We ran r2SCAN on SnCdAsSb (space group Cc) and found that its minimum first-shell coordination distance d$_{min}$ of As is 2.642 Å and its distance from As to its farthest first-shell neighbor is 2.667 Å. We ran r2SCAN on BaSbAs$_{2}$ (space group C2/m) and found that its minimum first-shell coordination distance d$_{min}$ of As is 2.470 Å and its distance from As to its farthest first-shell neighbor is 2.646 Å. We ran r2SCAN on Cu$_{6}$CaAs$_{2}$ (space group P4/mmm) (+1.12% [110]/[001] shear strain) (remark: doubtful: the k-mesh, or the interpolation on it, may be too coarse) and found that its minimum first-shell coordination distance d$_{min}$ of As is 2.397 Å and its distance from As to its farthest first-shell neighbor is 2.402 Å. When Cd2Sn2AsSb3 (space group C2) is calculated with r2SCAN, the minimum first-shell coordination distance d$_{min}$ of As is 2.655 Å and the distance from As to its farthest first-shell neighbor is 2.671 Å. We ran r2SCAN on Ga$_{3}$In$_{5}$As$_{5}$Sb$_{3}$ (space group R3m) ((0001) plane strained biaxially by +2.4%) (remark: doubtful: the differences between the cells may be largely numerical noise or rounding) and found that its minimum first-shell coordination distance d$_{min}$ of As is 2.460 Å. We ran HSE06 on NaScAs2O7 (space group C2) and found that its minimum first-shell coordination distance d$_{min}$ of As is 1.667 Å and its distance from As to its farthest first-shell neighbor is 1.756 Å. We ran r2SCAN+D3(BJ) on BiAs7S12 (space group Pm) and found that its minimum first-shell coordination distance d$_{min}$ of As is 2.250 Å and its distance from As to its farthest first-shell neighbor is 2.675 Å. When GaB$_{4}$AsSb$_{4}$ (space group Cm) is calculated with r2SCAN, the minimum first-shell coordination distance d$_{min}$ of As is 2.104 Å and the distance from As to its farthest first-shell neighbor is 2.210 Å. When Pd$_{2}$Pt$_{2}$La$_{4}$As$_{3}$P (space group C2) is calculated with r2SCAN, the minimum first-shell coordination distance d$_{min}$ of As is 2.527 Å and the distance from As to its farthest first-shell neighbor is 2.555 Å.